unsupported 8-cation-layer HfO<sub>2</sub> (100) slab cleaved from the tetragonal P42/nmc phase, Miller indices referred to a 3.6 × 3.6 × 5.2 Å cell, clean surface; r2SCAN on r2SCAN+rVV10 geometries (remark: not checked against measurements; the film left that phase as it relaxed, and what it became depends on the search); slab energy in excess of the bulk crystal divided by the total area of both surfaces 1.345 J/m²; energy above the bulk monoclinic (P21/c) polymorph 533.5 meV per cation; absolute value of the vacuum-level discontinuity across the film 0.00 eV
Chevrel-phase SnMo<sub>6</sub>S<sub>8</sub>, crystal structure from r2SCAN; HSE06 + Boltzmann transport with a constant mean free path (remark: not checked against measurements); transverse orbital magnetoresistance ratio averaged over three axes for field times mean free path of 100 T nm 1.9 %; transverse orbital magnetoresistance ratio averaged over three axes for field times mean free path of 1000 T nm 57 %; orbital magnetoresistance with field parallel to current (average of three axes, B times mean free path = 100 T nm) 0.99 %; orbital magnetoresistance with field parallel to current (average of three axes, B times mean free path = 1000 T nm) 20 %